Simulation summary

When ZnNbF6 (P312) is calculated with AM05, the density of states within about 0.4 eV of the Fermi level is 0.966 states/eV per atom. When Mo₂VSnS₈ (P3m1, #156) is calculated with SOGGA, the density of states within about 0.4 eV of the Fermi level is 0.209 states/eV per atom, the spin polarisation near the Fermi level is -18.74 % and the largest spin moment on one atom is 0.693 μB. We ran SOGGA11 on the Ag_{Mg} defect (9-fold site) in Mg₂AuGa₂ (C2/m, #12) (substituted fraction x = 1/12) and found that its density of states within about 0.4 eV of the Fermi level is 0.295 states/eV per atom. When the Ge_{Sb} defect in Y₄SbAsSe₂ (P2/m, #10) (substituted fraction x = 1/4) is calculated with HSE06, the density of states within about 0.4 eV of the Fermi level is 0.287 states/eV per atom. We ran r2SCAN+rVV10 on Ni substituting for Fe (next to 4 Fe and 4 Ge) in Fe3Ge (Fm-3m) (1 in 24) and found that its density of states within about 0.4 eV of the Fermi level is 0.697 states/eV per atom, its spin polarisation near the Fermi level is -44.74 %, its net spin moment of the cell is 55.22 μB and its largest spin moment on one atom is 2.744 μB. When the Re_{Mn} defect in MnFeSi₂ (Fm-3m, #225) (substituted fraction x = 1/8) is calculated with PBEsol, the density of states within about 0.4 eV of the Fermi level is 0.725 states/eV per atom. When a neutral W vacancy in WMoSn (I4/mmm) (30-atom cell) is calculated with HSE06, the density of states within about 0.4 eV of the Fermi level is 0.341 states/eV per atom. We ran PBEsol on the Hf_{Al}× defect (site 1 of 2) in HfZr₁₂Al₃ (P4/mmm, #123) (32-atom supercell) and found that its density of states within about 0.4 eV of the Fermi level is 1.119 states/eV per atom. When the Va_{Cu}× defect in Cu₂Cr₃SbS₈ (R-3m, #166) (28-atom supercell) is calculated with r2SCAN+rVV10, the density of states within about 0.4 eV of the Fermi level is 0.345 states/eV per atom, the spin polarisation near the Fermi level is 46.92 %, the net spin moment of the cell is 16.98 μB and the largest spin moment on one atom is 2.849 μB. As measured, Mn3B4 (orthorhombic, Immm) has an ordered moment of 2.92 μB (for Mn, 4.2 K, Mn I site). We ran r2SCAN on Mn3B4 (C2/m) and found that its density of states within about 0.4 eV of the Fermi level is 0.303 states/eV per atom, its spin polarisation near the Fermi level is 3.43 % and its largest spin moment on one atom is 2.526 μB. When A15 V₃Ni is calculated with N12, the density of states within about 0.4 eV of the Fermi level is 1.389 states/eV per atom. When the Se_{S} defect (next to 2 Hf and 1 Zr) in HfZr₂S₃Te₃ (P1, #1) (substituted fraction x = 1/12) is calculated with rev-vdW-DF2, the density of states within about 0.4 eV of the Fermi level is 0.227 states/eV per atom. Experimentally, Fe2O3 (α, corundum, R-3c) has an ordered moment of 5 μB (for Fe). We ran WC on ferric oxide (R-3c, #167) and found that its density of states within about 0.4 eV of the Fermi level is 0.750 states/eV per atom, its spin polarisation near the Fermi level is -76.09 % and its largest spin moment on one atom is 0.950 μB. We ran HSE06 on Ni substituting for Zn (site 3 of 3) in Y2Au3Zn4Al (P-4m2) (1 in 16) and found that its density of states within about 0.4 eV of the Fermi level is 0.408 states/eV per atom. We ran r2SCAN+rVV10 on HfNbV2C4 (R3m) and found that its density of states within about 0.4 eV of the Fermi level is 0.390 states/eV per atom. We ran BEEF-vdW on the Ni_{Ag} defect (site 2 of 3) in Ag₂Cu (P-3m1, #164) (substituted fraction x = 1/24) and found that its density of states within about 0.4 eV of the Fermi level is 0.304 states/eV per atom.